First-principles data

At the DFT-PBEsol level, La2FeAlO6 in R-3 (-0.8% biaxial strain in the (0001) plane) shows a lattice strain perpendicular to the (0001) planes of 0.609 %. At the PBE+D3(BJ) level, NbWSSe3 in P3m1 (-2% biaxial strain in the (0001) plane) shows a lattice strain perpendicular to the (0001) planes of 0.762 %. According to PBE+D3(BJ), Hf3ZrS3Se5 in P3m1 (+2.4% biaxial strain in the (0001) plane) has a lattice strain perpendicular to the (0001) planes of -1.031 %. At the rev-vdW-DF2 level, MoTaTe4 in P-6m2 (+2% biaxial strain in the (0001) plane) shows a lattice strain perpendicular to the (0001) planes of -1.314 %.